Simulation summary

- bixbyite yttrium sesquioxide, substitutional Fe on the Y site, charge -2, spin 3/2, on the Y site with 6 O at a mean 2.28 Å, about C1 symmetry, nucleus: Y with 6 O at 2.23 to 2.35 Å, 3.27 Å from the atom with the most spin: PBEsol on HSE06 geometries local spin population from Voronoi analysis -0.052 electrons
- clean monoclinic HfO2(001) surface, etch step CF3I(g) → CF3 (on 1 O) + I (on 2 Hf), with the surface's O-Hf and Hf-O formed, and O-Hf and Hf-O parted (CF3I breaking its C-I bond), 1.06 nm² supercell: r²SCAN+rVV10 (remark: the surface is metastable, as it has a lower form) transition-state Bader charge of the reacting Hf atom 2.66 e, transition-state Bader charge of the reacting O atom -1.15 e, transition-state Bader charge of the reacting C atom 1.91 e, transition-state Bader charge of the reacting I atom -0.17 e
- 4H-SiC [P63mc], Be on Si's site next to Ti on Si's site, 4H polytype, charge -2, on the Si site with 4 C at 1.89 to 1.90 Å and the Si site with 4 C at 1.88 to 1.89 Å, atom: Be with 4 C at 1.88 to 1.92 Å, part of the defect: DFT-r2SCAN ground-state Bader charge of Be 1.64 e
- the W vacancy on Si-terminated C11b WSi2(101), ideal cut, lowest-energy termination: PBEsol + transition-state theory with r²SCAN vibrations (remark: the same calculation in r2SCAN missed its lab check on pure metals' adatoms; a lower path may exist; a lower form of the defect may exist; may depend on the cell's size; may not be converged with the cell's size; uses lower magnetic states in which it wasn't relaxed; this ideal face wouldn't be stable in equilibrium) lg D_defect (D in cm²/s, 300 °C, ⊥ [010]) -35.1, log10 of the surface mass-transport diffusivity δD (cm³/s) at 100 °C across [010], stoichiometric crystal -78.0, log10 of the surface mass-transport diffusivity δD (cm³/s) at 300 °C across [010], stoichiometric crystal -53.1, log10 of the surface mass-transport diffusivity δD (cm³/s) at 400 °C across [010], stoichiometric crystal -46.3
- adsorbate-free Ir (111) facet, surface Ir atom (bonded to 9 Ir, and to Ta of the adsorbate; 0.1 Å above the adsorbate-free surface's top heavy atom; one of 2 alike) beside the adsorbed product of the step Ta(NMe2)5 → Ta(NMe2)4* + NMe2*, θ = 0.98 nm⁻²: r²SCAN on r²SCAN+rVV10 geometries (remark: the product may have lower forms) Bader charge on Ir in the ground state -0.39 e, final-state Bader charge of Ir, including the core-hole charge -0.51 e, range (max − min) of Ir 4f7/2 shifts over like atoms in the initial-state approximation 0.06 eV
- luzonite AlGa3As4, Li interstitial defect, alloy with an ordered atomic arrangement: HSE06 + a hydrogenic model with r²SCAN's band mass (remark: a lower state may be missing; this method missed its lab check) (+1/0) donor level above the valence band 1.67 eV, donor ionization energy (+1/0) 0.00 eV
- GaN(0001), with three Cl for every four top Ga atoms, recoil ejection of Cl from the surface, kick along the outward normal to the Cl atom, which has 1 Cl-Ga bond to the surface and is outermost, 1.05 nm² cell at 0 K, one trajectory after a recoil of 4.642 eV: r²SCAN molecular dynamics normal kinetic energy of the Cl atom at 10.46 fs 3.78 eV, normal kinetic energy of the Cl atom at 23.32 fs 2.59 eV, normal kinetic energy of the Cl atom at 38.99 fs 1.71 eV, normal kinetic energy of the Cl atom at 55.83 fs 1.17 eV, normal kinetic energy of the Cl atom at 75.48 fs 0.94 eV
- a-InGaZnO (In:Ga:Zn = 2:3:1), O atom (neighbours Ga at 1.86 Å (which has 4 O), In at 2.04 Å (5 O), In at 2.31 Å (5 O); 1.98 Å from the defect) at an O vacancy (charge +2; the missing O was bonded to 1 In and 2 Ga; nearest metals Ga at 2.2 Å, In at 2.2 Å, Ga at 2.8 Å, Zn at 3.0 Å and In at 3.1 Å): LAK ΔSCF on r²SCAN geometries (remark: not checked against measurements; a learned potential made the glass; without the cell's charged background, about 0.2 eV higher per unit of positive charge) O 1s XPS binding energy shift vs. the mean over O atoms in the defect-free film 0.29 eV
- SiH2CH3 on NiSi(111) (Ni/Si termination) precovered by 1,4-diisopropyl-1,4-diazabutadiene at 0.6 per nm², 1.54 nm² cell, iPr-dad: 1,4-diisopropyl-1,4-diazabutadiene: rev-vdW-DF2 sum of net atomic Bader charges over the adsorbate 0.03 e, change in work function due to adsorption 0.00 eV, wavenumber of the stiffest harmonic adsorbate mode 3009 cm^-1
- adsorbate-free W (110) facet, surface W atom (bonded to 10 W, and to Cl of the adsorbate; level with the adsorbate-free surface's top heavy atom; one of 3 alike) beside the adsorbed product of the step AlCl3 → AlCl2* + Cl*, θ = 0.88 nm⁻²: r²SCAN+rVV10 (remark: the product may have lower forms) d_min(W–W) 2.68 Å, length of the longest tungsten–tungsten bond 3.20 Å, W–Cl bond length to the adsorbate 2.57 Å
- Ni(CH2CHCH2)2 on the Al/Ni-terminated NiAl(110) surface at an initial Ni adatom coverage of 22.4 nm⁻², supercell area of 0.94 nm²: optB88-vdW//rev-vdW-DF2 (remark: the same calculation in rev-vdW-DF2 missed its lab check on clean surfaces; the surface itself rearranges; the layer rearranges into a higher form than its reference, and a lower one may exist; an adsorbed state may be short-lived) adsorption energy E_ads (negative = bound) -3.48 eV
- bare (1-102)-oriented α-Al2O3 substrate, ordered monolayer of the thiol C10H5F17S (R-SH → RS* + H*, R = 1H,1H,2H,2H-perfluorodecyl, H* on a surface anion), packing density 2.05 molecules/nm², 1 per supercell: rev-vdW-DF2 (remark: this kind of calculation missed its lab check; such changes were mostly too negative) work function shift ΔΦ on coating (vacuum-level step, excluding band bending) 0.01 eV
- Ba-Ta co-doped m-ZrO2 (P21/c), 3.12 cat% Ba and 6.25 cat% Ta, fully relaxed, single Zr29Ta2BaO64 SQS: HSE06 on r²SCAN+rVV10 geometries (remark: not checked against measurements) energy above the polar orthorhombic phase (Pca2_1) -51.9 meV per formula unit
- free-standing Hf0.5Zr0.5O2 slab (parent phase: polar orthorhombic Pca21, orientation: (001), cation layers: 6), spontaneous polarization along c, Hf/Zr/Hf/Zr plane sequence, 1 NH2⁻/26 Å² added to the + face, 1 H⁺/26 Å² to the − face: r²SCAN+rVV10 (remark: not checked against measurements; rough, as the bare film leaves this phase) reaction energy relative to the bare film per pair of charges added to the surfaces, with uptake of NH3 (negative if favorable) -0.452 eV
- bare (10-10)-oriented AlN surface, ordered monolayer of the phosphonic acid C11H25O3P (R-PO(OH)2 → RPO3H* + H*, R = undecyl, H* on a surface anion), packing density 3.24 molecules/nm², 1 per supercell: rev-vdW-DF2 (remark: this kind of calculation missed its lab check; protons moved, so the layer isn't quite the equation's product) molecular layer thickness, taken as the vertical distance from the uncoated surface's top atom to the layer's top atom, H not counted 11.2 Å
- (100) face of Si0.5Ge0.5 with a dimer reconstruction of 2×1 periodicity and one chemisorbed chlorine per dimer atom, recoil ejection of SiCl from the surface, collective outward surface-normal kick of SiCl, 2 Si-Si and 1 Si-Ge substrate bonds, Si 2.10 Å below the highest atom, 1.22 nm² cell, 0 K: DFT-r2SCAN (remark: not checked against measurements) energy required to fully detach neutral SiCl without re-optimisation of either fragment 6.01 eV
- InAl3As4 [P-43m], vanadium (V, which isn't a vacancy) on Al's site, an ordered alloy: DD-RSH-CAM nearest-neighbour V–As distance, charge state 0 2.51 Å, V off-site displacement, q = 0 0.01 Å, nearest-neighbour V–As distance, charge state -1 2.56 Å, V off-site displacement, q = -1 0.13 Å
- gas-phase conversion of SiH2I2 to SiH2BrI via protonolysis by HBr with release of HI: PW6B95-D3(BJ)//ωB97X-D3(BJ) (remark: the same calculation in ωB97M-V missed its lab check on activation energies) singlet TS enthalpy relative to isolated reactants (T = 298 K) 134.6 kJ mol⁻¹
- amorphous organosilica (SiCOH) with a quarter of its siloxane linkages replaced by Si-CH2-Si (represented by Si32C16O48H32), reaction Si-C + H2S → Si-SH + H-C of one molecule with one Si-C bond, one bond selected for low E_TS, r = 1.85 Å, θ(Si–C–X) = 106°/111°/114°, nearest neighbors of attacked Si: 2 O and 2 C, of leaving C: 2 H and 2 Si: PBE0-D3(BJ) on r²SCAN+rVV10 geometries (remark: not checked against measurements; the glass is a bond-switching model) insertion energy of the intact molecule from the gas phase to a site beside the bond in the empty glass -0.62 eV
- dried amorphous SiO2, with strained, exposed Si and 1.4 free OH per nm², Si atom (bonded to H and 3 N) of intact adsorbed SiH(NMe2)3, coverage 0.69 per nm²: HSE06 ΔSCF on r²SCAN+rVV10 geometries (remark: its lab check passed, but had no case like this; one small patch, and a learned potential made the glass; the surface is metastable, as it has a lower form; at best metastable, as a reacted form is lower) binding energy E_b of the silicon 2p3/2 level with respect to the vacuum level of the surface without adsorbates (calibrated to one measured line) 107.60 eV, Si 2p3/2 relative binding energy (substrate line set to zero) -1.25 eV
- fluorinated anatase TiO2(101) surface bearing 10.3 F per nm², reaction Ti* + 4 F* + 4 Ga(NMe2)3(g) → Ti vacancy + Ti(NMe2)4(g) + 4 GaF(NMe2)2(g) at a top Ti atom (originally bonded to 4 O and 2 F), 1.16 nm² supercell: RPBE//r²SCAN+rVV10 (remark: r2SCAN+rVV10 missed its lab check on which materials etch) overall reaction energy, normalised to the number of atoms removed 2.17 eV
- bulk Ga2O3 [C2/m], etch reaction 1/2 Ga2O3(s) + 3 HCl(g) + DME(g) → GaCl3(DME)(g) + 1.5 H2O(g) (DME = 1,2-dimethoxyethane): rev-vdW-DF2//r²SCAN+rVV10 (remark: only r2SCAN+rVV10 has a lab check's verdict) overall reaction energy, normalised to the number of atoms removed -1.13 eV
- reaction Co(iPr-amd)2* → Co(CH3CH(CH2)NC(CH3)NCH(CH3)CH3)(iPr-amd)* + H* on Co/Si-terminated CoSi(100) precovered with 20.5 Co per nm², 1.56 nm² cell, iPr-amd: N,N'-diisopropylacetamidinate: harmonic transition-state theory on optB88-vdW//rev-vdW-DF2 (remark: the same calculation in rev-vdW-DF2 missed its lab check on clean surfaces' barriers; may be too fast, as any rise to the separated fragments isn't counted) decadic logarithm of the forward rate coefficient in s⁻¹ at 200 °C 6.2, decadic logarithm of the forward rate coefficient in s⁻¹ at 300 °C 7.3, decadic logarithm of the forward rate coefficient in s⁻¹ at 400 °C 8.1, log10 of the reactive sticking coefficient at 300 °C 0.0
- single Mo adatom on a coherently strained Ru bilayer on a substrate of Pt(111): DFT-PBEsol (remark: not checked against measurements; the added element's arrangement is assumed) surface migration energy by the hopping mechanism, easiest direction 0.639 eV